First-principles data

| Compound | Symmetry | Case | Theory | Remark | Result |
|---|---|---|---|---|---|
| KTaSe₂ | P6₃/mmc, #194 | - | SG4 | - | C13 33.79 GPa; C33 132.8 GPa; C44 40.30 GPa; VRH Poisson's ratio 0.233; polycrystalline longitudinal elastic wave velocity vl 4.171 km/s; transverse acoustic velocity vT in polycrystalline form 2.461 km/s |
| LuZrN2 | P4/mmm | - | DFT-PBEsol | - | C13 93.63 GPa; C33 502.7 GPa; C44 153.6 GPa; VRH Poisson's ratio 0.203; polycrystalline longitudinal elastic wave velocity vl 6.782 km/s; transverse acoustic velocity vT in polycrystalline form 4.141 km/s |
| Ca₃Al₃Sn₂NbO₁₄ | P321, #150 | - | DFT-r2SCAN | doubtful: the cell is unstable against strain in DFT | C13 77.31 GPa; C33 231.0 GPa; C44 34.96 GPa |
| PbTiTeO₆ | P6̄c2, #188 | - | DFT-PBEsol | - | C13 55.62 GPa; C33 116.3 GPa; C44 28.01 GPa; VRH Poisson's ratio 0.338; polycrystalline longitudinal elastic wave velocity vl 4.915 km/s; transverse acoustic velocity vT in polycrystalline form 2.429 km/s |
| FeMg6Ge2 | P-62m | - | DFT-PBEsol | - | C13 25.70 GPa; C33 96.85 GPa; C44 20.22 GPa; maximum local spin moment 1.920 μ_B; VRH Poisson's ratio 0.265; polycrystalline longitudinal elastic wave velocity vl 5.299 km/s |
| Zr₂MnPt₉ | P4/mmm, #123 | - | DFT-PBEsol | - | C13 197.1 GPa; C33 346.6 GPa; C44 133.2 GPa; maximum local spin moment 3.950 μ_B; VRH Poisson's ratio 0.314; polycrystalline longitudinal elastic wave velocity vl 4.662 km/s |
| KYS2 | P63/mmc | - | DFT-r2SCAN | - | C13 23.42 GPa; C33 81.08 GPa; C44 25.99 GPa; VRH Poisson's ratio 0.237; polycrystalline longitudinal elastic wave velocity vl 5.307 km/s; transverse acoustic velocity vT in polycrystalline form 3.114 km/s |
| MgCdBe₂S₄ | P3m1, #156 | - | DFT-r2SCAN | - | C13 46.15 GPa; C33 175.8 GPa; C44 16.16 GPa; VRH Poisson's ratio 0.340; polycrystalline longitudinal elastic wave velocity vl 5.869 km/s; transverse acoustic velocity vT in polycrystalline form 2.887 km/s |
| Fe₆Co | R3̄m, #166 | - | rVV10 | - | C13 110.3 GPa; C33 326.7 GPa; C44 80.50 GPa; maximum local spin moment 2.533 μ_B; MAE (positive for easy axis) 0.002 meV/atom; magnetocrystalline anisotropy energy density (positive for an easy axis) 0.034 MJ/m³ |
| Fe₂AgAl₃ | P4/mmm, #123 | - | DFT-PBEsol | - | C13 117.9 GPa; C33 166.1 GPa; C44 89.92 GPa; maximum local spin moment 0.421 μ_B; VRH Poisson's ratio 0.289; polycrystalline longitudinal elastic wave velocity vl 6.207 km/s |
| MgCdC₂N₄ | R3̄m, #166 | - | DFT-PBEsol | - | C13 76.41 GPa; C33 319.0 GPa; C44 7.41 GPa; VRH Poisson's ratio 0.387 |
| AuAlGeSe₄ | I4̄, #82 | - | DFT-PBEsol | - | C13 32.24 GPa; C33 60.01 GPa; C44 27.56 GPa; VRH Poisson's ratio 0.278; polycrystalline longitudinal elastic wave velocity vl 3.346 km/s; transverse acoustic velocity vT in polycrystalline form 1.856 km/s |
| Zr2O | P-3m1 | - | vdW-DF-cx | - | C13 117.4 GPa; C33 293.1 GPa; C44 92.02 GPa; VRH Poisson's ratio 0.277; polycrystalline longitudinal elastic wave velocity vl 6.518 km/s; transverse acoustic velocity vT in polycrystalline form 3.622 km/s |
| Cs₂CuAuCl₆ | I4/mmm, #139 | - | DFT-r2SCAN | - | C13 8.03 GPa; C33 34.69 GPa; C44 8.81 GPa; VRH Poisson's ratio 0.271; polycrystalline longitudinal elastic wave velocity vl 2.623 km/s; transverse acoustic velocity vT in polycrystalline form 1.471 km/s |
| Ga₄AlPN₆ | R3, #146 | - | DFT-PBEsol | - | C13 88.79 GPa; C33 372.7 GPa; C44 23.72 GPa; VRH Poisson's ratio 0.354 |
| BaBi₂O₄ | R3̄m, #166 | - | vdW-DF2 | - | C13 35.84 GPa; C33 72.49 GPa; C44 20.96 GPa; VRH Poisson's ratio 0.371 |
| Hf₂FeAl | P4/mmm, #123 | - | DFT-PBEsol | - | C13 121.3 GPa; C33 143.7 GPa; C44 46.07 GPa; maximum local spin moment 1.158 μ_B; MAE (positive for easy axis) -0.031 meV/atom; magnetocrystalline anisotropy energy density (positive for an easy axis) -0.297 MJ/m³ |
| KInBr₃ | R3̄, #148 | - | DFT-PBEsol | - | C13 13.17 GPa; C33 18.28 GPa; C44 6.44 GPa; VRH Poisson's ratio 0.363; polycrystalline longitudinal elastic wave velocity vl 2.517 km/s; transverse acoustic velocity vT in polycrystalline form 1.167 km/s |
| La2GaTe | R-3m | - | DFT-PBEsol | - | C13 47.89 GPa; C33 82.47 GPa; C44 45.91 GPa; VRH Poisson's ratio 0.326; polycrystalline longitudinal elastic wave velocity vl 3.650 km/s; transverse acoustic velocity vT in polycrystalline form 1.856 km/s |
| titanium nitride bromide | R3̄m, #166 | using the ZrNBr cell parameters | rev-vdW-DF2 | doubtful: the result may have an error that comes from the set-up or the analysis | C13 -4.69 GPa |
| NaIrS2 | P-3m1 | - | DFT (LDA) | - | C13 44.69 GPa; C33 102.0 GPa; C44 29.95 GPa; VRH Poisson's ratio 0.280; polycrystalline longitudinal elastic wave velocity vl 4.576 km/s; transverse acoustic velocity vT in polycrystalline form 2.531 km/s |
| Lu6O6SeS2 | P-31m | - | DFT-r2SCAN | - | C13 83.27 GPa; C33 228.2 GPa; C44 87.05 GPa; VRH Poisson's ratio 0.265; polycrystalline longitudinal elastic wave velocity vl 5.068 km/s; transverse acoustic velocity vT in polycrystalline form 2.865 km/s |
| PbB₂HfO₆ | R3̄, #148 | - | DFT-r2SCAN | - | C13 84.53 GPa; C33 112.5 GPa; C44 37.05 GPa; VRH Poisson's ratio 0.313; polycrystalline longitudinal elastic wave velocity vl 5.210 km/s; transverse acoustic velocity vT in polycrystalline form 2.720 km/s |
| Fe2Ni9Pb | P4/mmm | on the lattice of Fe2Ni9Ge | DFT-r2SCAN | - | C13 211.2 GPa; C33 343.1 GPa; C44 138.0 GPa; maximum local spin moment 3.170 μ_B; VRH Poisson's ratio 0.315; polycrystalline longitudinal elastic wave velocity vl 6.177 km/s |